Simulation summary

Within LDA, Mg3Pb3Se5Te (P3m1) (remark: doubtful: it includes the strain energy of another functional's geometry) is found to have a heat of formation of -0.71 eV/atom.
Within optB88-vdW, Al7P4Sb3 (R3m) is found to have a heat of formation of -0.46 eV/atom.
Ag2TiN2 (P-3m1) was studied in GGA-PBEsol, where its heat of formation equals -0.29 eV/atom.
Within r²SCAN, TaNb6MoC4 (P3m1) is found to have a heat of formation of -0.58 eV/atom.